First-principles data

At the r2SCAN+rVV10 level, the band of the bend of OH bonded to Zr (2 modes per cell) at the reacting site before the step Zr-O-H* + Hf(NMe2)4 → Zr-O-Hf(NMe2)3* + HNMe2 (earlier: ZrCl4 binds at O-H and loses Cl as HCl, then H2O replaces the grafted group's Cl with OH, releasing HCl (three times)) on α-cristobalite SiO2(101) with 4.9 single silanols per nm² (1.6 nm² cell) (remark: such values missed their lab check in r2SCAN+rVV10; less sure, as it couples to atoms that were held) shows a harmonic wavenumber (intensity-weighted mean) of 634 cm-1 and a harmonic wavenumber with D in place of H of 473 cm-1.
At the r2SCAN+rVV10 level, the band of the O-H stretch of hydrogen-bonded OH bonded to two Al (the lower in wavenumber of 2 such; 3 modes per cell) at the reacting site before the step O-SiMe3* + ZnEt2 → O-ZnEt* + SiMe3Et (earlier: SiMe3(NMe2) binds at O-H and loses NMe2 as HNMe2) on hydroxyl-terminated α-Al2O3(0001) (15.3 μ-OH/nm²) (supercell cross-section 1.4 nm²) (remark: such values missed their lab check in r2SCAN+rVV10) shows a harmonic wavenumber (intensity-weighted mean) of 3589 cm-1 and a harmonic wavenumber with D in place of H of 2613 cm-1.
According to r2SCAN+rVV10, the band of the N-H stretch of hydrogen-bonded NH bonded to two Si (one mode per cell) at the reacting site after the step N-H* + HfBr4 → N-HfBr3* + HBr on (0001) face of beta-Si3N4 carrying 6.0 NH2 sites and 6.0 NH sites per nm² (supercell cross-section 1.5 nm²) (remark: such values missed their lab check in r2SCAN+rVV10; the product may have lower forms) has a harmonic wavenumber of 3105 cm-1 and a harmonic wavenumber with D in place of H of 2272 cm-1.
According to rev-vdW-DF2, the band of the symmetric B-H stretch of BH2 bonded to two Ge (one mode per cell) at the reacting site after the step B2H6(g) → BH3* + BH3(g) (at two bonded surface atoms (bare Ge and bare Ge)) on otherwise H-saturated Ge(110) surface (supercell cross-section 1.4 nm²) (remark: the product may have lower forms) has a harmonic wavenumber of 2483 cm-1.
According to r2SCAN, the Li-B pair (Li_Ga–B_Ga) in GaN (charge -2, C1 symmetry, local vibrational mode: the 6th highest of 8 found about its light atoms, in a phonon gap) (remark: its lab check passed, but had no case like this; further local modes may be missing) has a harmonic wavenumber of 475 cm-1 and a harmonic wavenumber (¹⁰B in place of ¹¹B at the defect's B) of 478 cm-1.